Computed values

| compound | space group | theory | field gradient Vzz (Hf) [×10²¹ V/m²] | field gradient's asymmetry (Hf) | quadrupole coupling size (Hf) [MHz] | highest NQR line (Hf) [MHz] |
|---|---|---|---|---|---|---|
| monoclinic Hf$_{2}$V$_{4}$Ga$_{3}$C$_{3}$ | C2/c, monoclinic | DFT (r2SCAN) | 4.43 | 0.85 | 361 | 71.3 |